Calculated properties

We ran rev-vdW-DF2 on CO* → C* + O* on the Al-terminated (100) surface of NiAl and found that its d(C–O) at the transition state for the bond being cleaved is 2.03 Å, its imaginary frequency of the transition state (magnitude, rigid slab) is 246 1/cm, its net Bader charge of the adsorbate at the transition state is -3.26 e and its ZPE correction to E_a,fwd is -0.03 eV.
We ran rev-vdW-DF2 on the CO* → C* + O* step on the Si-terminated TaSi2(10-12) surface at an Si precoverage of 15.7 atoms per nm² (surface cell area 1.53 nm²) (remark: the layer has a lower arrangement that the search missed; the saddle has no imaginary mode on a rigid slab; the surface itself rearranges; the layer is metastable) and found that its d(C–O) at the transition state for the bond being cleaved is 1.57 Å, its net Bader charge of the adsorbate at the transition state is -2.79 e and its ZPE correction to E_a,fwd is -0.03 eV.
When the reaction CH3OH* → CH3* + OH* on Ru(0001) precovered with 1.9 (MeCp) per nm² (1.59 nm² cell) is calculated with rev-vdW-DF2, the d(C–O) at the transition state for the bond being cleaved is 2.11 Å, the imaginary frequency of the transition state (magnitude, rigid slab) is 451 1/cm, the net Bader charge of the adsorbate at the transition state is -0.40 e and the ZPE correction to E_a,fwd is -0.17 eV.
We ran rev-vdW-DF2 on the reaction COOH* → CO* + OH* on Al/Cu-terminated θ-CuAl2(101) (remark: the saddle is mainly another motion than the bond's breaking) and found that its d(C–O) at the transition state for the bond being cleaved is 1.41 Å, its imaginary frequency of the transition state (magnitude, rigid slab) is 32 1/cm, its net Bader charge of the adsorbate at the transition state is -0.80 e and its ZPE correction to E_a,fwd is -0.05 eV.